Computed values

| formula | space group | functional | result |
|---|---|---|---|
| C34H28CaN2O8P2 | C2, monoclinic | r2SCAN+rVV10 | elastic constant (C11) 16.2 GPa; elastic constant (C12) 9.8 GPa; elastic constant (C13) 12.9 GPa; elastic constant (C22) 24.0 GPa; elastic constant (C23) 8.1 GPa; elastic constant (C33) 49.1 GPa |
| CaEuFeNbO6 | F-43m | r2SCAN+U | plasma frequency 0.50 eV; rms Fermi velocity 1.11 ×10⁵ m/s; resistivity times mean free path 340 ×10⁻¹⁶ Ω m²; spin polarisation of current 100 % |
| Mg8PtSi2 | C2/m, monoclinic | r2SCAN | reflectance (450 nm) 68 %; reflectance (550 nm) 62 %; reflectance (633 nm) 59 %; reflectance (650 nm) 58 % |
| TlSnCl3 (thallium tin trichloride) | R-3, rhombohedral | r2SCAN+rVV10 | mean electron effective mass 1.10 electron masses |